Calculated properties

| Compound | Space group | System | Theory | Result |
|---|---|---|---|---|
| Mg₃BN₃ | P6₃/mmc, No. 194 | - | PBEsol | K_0 106 GPa |
| NiGe₂ | Cmce, No. 64 | under +2.25% shear between [100] and [010] | PBEsol | density of states N(E) averaged over approximately E_F ± 0.4 eV 0.369 states/eV per atom; strain energy per atom 0.856 meV atom⁻¹; shear stress 0.845 GPa |